DFT results

At the r2SCAN meta-GGA level, CrAl3 (I4/mmm) shows an optical absorption per unit volume of a small spherical particle in water between 400 and 700 nm of 9.8 μm²/μm³ and an optical absorption per unit volume of a small spherical particle in water between 700 and 1350 nm of 4.2 μm²/μm³.

At the r2SCAN meta-GGA level, Rh₁₄CuZn (P4/mmm) shows an optical absorption per unit volume of a small spherical particle in water between 400 and 700 nm of 7.5 μm²/μm³ and an optical absorption per unit volume of a small spherical particle in water between 700 and 1350 nm of 1.4 μm²/μm³.

According to r2SCAN meta-GGA, V₂Fe₃Si (P6₃/mmc) has an optical absorption per unit volume of a small spherical particle in water between 400 and 700 nm of 10 μm²/μm³ and an optical absorption per unit volume of a small spherical particle in water between 700 and 1350 nm of 4.0 μm²/μm³.

According to r2SCAN meta-GGA, Co₄Si₅ (P2₁/m) has an optical absorption per unit volume of a small spherical particle in water between 400 and 700 nm of 10 μm²/μm³ and an optical absorption per unit volume of a small spherical particle in water between 700 and 1350 nm of 4.0 μm²/μm³.

According to r2SCAN meta-GGA, WCo₈ (I4/mmm) has an optical absorption per unit volume of a small spherical particle in water between 400 and 700 nm of 9.9 μm²/μm³ and an optical absorption per unit volume of a small spherical particle in water between 700 and 1350 nm of 3.7 μm²/μm³.

At the r2SCAN meta-GGA level, Y₂CuAl₃ (P6₃/mmc) shows an optical absorption per unit volume of a small spherical particle in water between 400 and 700 nm of 16 μm²/μm³ and an optical absorption per unit volume of a small spherical particle in water between 700 and 1350 nm of 6.3 μm²/μm³.

According to r2SCAN meta-GGA, CaHfIr₂Al (I4̄m2) has an optical absorption per unit volume of a small spherical particle in water between 400 and 700 nm of 15 μm²/μm³ and an optical absorption per unit volume of a small spherical particle in water between 700 and 1350 nm of 7.0 μm²/μm³.

At the r2SCAN meta-GGA level, Zr₆ZnBi (Pm3̄) shows an optical absorption per unit volume of a small spherical particle in water between 400 and 700 nm of 18 μm²/μm³ and an optical absorption per unit volume of a small spherical particle in water between 700 and 1350 nm of 4.2 μm²/μm³.

According to r2SCAN meta-GGA, LaPd4In2Ga (R-3m) has an optical absorption per unit volume of a small spherical particle in water between 400 and 700 nm of 28 μm²/μm³ and an optical absorption per unit volume of a small spherical particle in water between 700 and 1350 nm of 4.2 μm²/μm³.

According to r2SCAN meta-GGA, Y₃Ag₄Ga₂ (C2/m) has an optical absorption per unit volume of a small spherical particle in water between 400 and 700 nm of 30 μm²/μm³ and an optical absorption per unit volume of a small spherical particle in water between 700 and 1350 nm of 5.3 μm²/μm³.

According to r2SCAN+rVV10, SbN₂Se₂ (C2/m) has an optical absorption per unit volume of a small spherical particle in water between 400 and 700 nm of 4.9 μm²/μm³ and an optical absorption per unit volume of a small spherical particle in water between 700 and 1350 nm of 3.4 μm²/μm³.

At the r2SCAN meta-GGA level, ScMgPd₂Ga₂ (P3̄m1) shows an optical absorption per unit volume of a small spherical particle in water between 400 and 700 nm of 23 μm²/μm³ and an optical absorption per unit volume of a small spherical particle in water between 700 and 1350 nm of 5.5 μm²/μm³.

According to r2SCAN+rVV10, HfSiTe (P4/nmm) has an optical absorption per unit volume of a small spherical particle in water between 400 and 700 nm of 10 μm²/μm³ and an optical absorption per unit volume of a small spherical particle in water between 700 and 1350 nm of 8.8 μm²/μm³.

At the r2SCAN meta-GGA level, Zr₄ZnSi (P4/mcc) shows an optical absorption per unit volume of a small spherical particle in water between 400 and 700 nm of 17 μm²/μm³ and an optical absorption per unit volume of a small spherical particle in water between 700 and 1350 nm of 5.0 μm²/μm³.

At the r2SCAN meta-GGA level, Zr₂Ti₃Al (P6̄2c) shows an optical absorption per unit volume of a small spherical particle in water between 400 and 700 nm of 12 μm²/μm³ and an optical absorption per unit volume of a small spherical particle in water between 700 and 1350 nm of 4.1 μm²/μm³.

At the r2SCAN meta-GGA level, YPt₃Cu₂ (P6/mmm) shows an optical absorption per unit volume of a small spherical particle in water between 400 and 700 nm of 15 μm²/μm³ and an optical absorption per unit volume of a small spherical particle in water between 700 and 1350 nm of 4.4 μm²/μm³.

At the r2SCAN meta-GGA level, MgAgAu2Zn (P21/m) shows an optical absorption per unit volume of a small spherical particle in water between 400 and 700 nm of 19 μm²/μm³ and an optical absorption per unit volume of a small spherical particle in water between 700 and 1350 nm of 2.2 μm²/μm³.

According to r2SCAN meta-GGA, TiV₂AuN (P4/mmm) has an optical absorption per unit volume of a small spherical particle in water between 400 and 700 nm of 13 μm²/μm³ and an optical absorption per unit volume of a small spherical particle in water between 700 and 1350 nm of 3.8 μm²/μm³.

According to r2SCAN meta-GGA, AgCu₂TeSe (P2₁/m) has an optical absorption per unit volume of a small spherical particle in water between 400 and 700 nm of 6.8 μm²/μm³ and an optical absorption per unit volume of a small spherical particle in water between 700 and 1350 nm of 19 μm²/μm³.

At the r2SCAN meta-GGA level, CoPdIn₂ (P4/mmm) shows an optical absorption per unit volume of a small spherical particle in water between 400 and 700 nm of 16 μm²/μm³ and an optical absorption per unit volume of a small spherical particle in water between 700 and 1350 nm of 9.5 μm²/μm³.

According to r2SCAN meta-GGA, WNi₂Zn (P4/mmm) has an optical absorption per unit volume of a small spherical particle in water between 400 and 700 nm of 14 μm²/μm³ and an optical absorption per unit volume of a small spherical particle in water between 700 and 1350 nm of 4.7 μm²/μm³.

According to r2SCAN meta-GGA, BaTiSeS₂ (C222₁) has an optical absorption per unit volume of a small spherical particle in water between 400 and 700 nm of 9.9 μm²/μm³ and an optical absorption per unit volume of a small spherical particle in water between 700 and 1350 nm of 3.4 μm²/μm³.

At the r2SCAN meta-GGA level, HfTiPd₄ (C2/m) shows an optical absorption per unit volume of a small spherical particle in water between 400 and 700 nm of 10 μm²/μm³ and an optical absorption per unit volume of a small spherical particle in water between 700 and 1350 nm of 6.6 μm²/μm³.

At the r2SCAN meta-GGA level, SrZrCu₄Al₂ (P6̄m2) shows an optical absorption per unit volume of a small spherical particle in water between 400 and 700 nm of 18 μm²/μm³ and an optical absorption per unit volume of a small spherical particle in water between 700 and 1350 nm of 7.1 μm²/μm³.